crystal; space group; theory; calculated bandgap [eV]
Rb2LiSbCl6; Fm-3m; HSE06; 3.73